First-principles data

- SiCl4 adsorbed on Ge(100)-(2×1), with one Cl on each dimer atom, coverage 0.78 per nm², intact: RPA+rSE@PBEsol//r2SCAN+rVV10 (remark: not checked against measurements) adsorption energy (negative if bound) -0.28 eV
- HNEtMe adsorbed on amorphous SiO2 with 4.1 OH per nm², coverage 0.69 per nm², intact: HSE06-D3//r2SCAN+rVV10 (remark: the same calculation in r2SCAN+rVV10 missed its lab check; one small patch, and a learned potential made the glass; the surface is metastable, as it has a lower form; at best metastable, as a reacted form is lower in r2SCAN+rVV10) adsorption energy (negative if bound) -1.09 eV
- HCl on Al/Co-terminated CoAl(110): RPBE//rev-vdW-DF2 (remark: the same calculation in rev-vdW-DF2 missed its lab check) adsorption energy (negative if bound) -0.01 eV
- Ti(OEt)4 adsorbed on bare C54-TiSi2(001), coverage 0.64 per nm², intact: r2SCAN+rVV10 (remark: not checked against measurements; the thin slab distorts; counts from the monomer, though the vapour can be largely dimers; the surface is metastable, as it has a lower form) adsorption energy (negative if bound) -3.97 eV